Calculations on one H2 molecule in non-crystalline CaMgSi2O6 (at one cell's bottleneck, in a ring of 2 Mg, 3 Si and 5 O atoms, centred 2.01 Å from the nearest atom of the undisturbed glass, closest contact H to O 2.16 Å, at the transition state) with r2SCAN+rVV10 (remark: a learned potential made the glass; one of the path's saddles is unconfirmed, so the barrier may be too low) yield a highest harmonic eigenfrequency of the guest with the glass immobilised of 4430 1/cm, a 2nd highest harmonic eigenfrequency of the guest with the glass immobilised of 890 1/cm, a 3rd highest harmonic frequency of the guest (host atoms fixed) of 580 1/cm, a harmonic wavenumber ν̃ of the 4th highest guest mode in a rigid glass matrix of 430 1/cm and a harmonic wavenumber ν̃ of the 5th highest guest mode in a rigid glass matrix of 220 1/cm.
Calculations on one H2O molecule in non-crystalline GeSe (energetically preferred site in one glass model, centered 2.63 Å from the nearest atom of the unperturbed network, closest approach H–Se at 2.17 Å, guest at rest) with r2SCAN+rVV10 (remark: a learned potential made the glass) yield a highest harmonic eigenfrequency of the guest with the glass immobilised of 3570 1/cm, a 2nd highest harmonic eigenfrequency of the guest with the glass immobilised of 3120 1/cm, a 3rd highest harmonic frequency of the guest (host atoms fixed) of 1550 1/cm, a harmonic wavenumber ν̃ of the 4th highest guest mode in a rigid glass matrix of 750 1/cm, a harmonic wavenumber ν̃ of the 5th highest guest mode in a rigid glass matrix of 620 1/cm and a harmonic wavenumber ν̃ of the 6th highest guest mode in a rigid glass matrix of 380 1/cm.